Simulation summary

monoclinic Ca2WN2 (C2/m), +3% biaxial strain in the (100) plane, other dimensions held
functional: SevenNet-0 (machine-learned potential)
strain energy E_s: 14.14 meV/atom
mean in-plane stress (negative in compression): 4.051 GPa

tetragonal SnO2 (I4/m), +1.6% uniaxial strain along [001], other dimensions held
functional: PET-OMat-S (machine-learned potential)
strain energy E_s: 3.159 meV/atom
uniaxial stress (+ tensile, − compressive): 3.931 GPa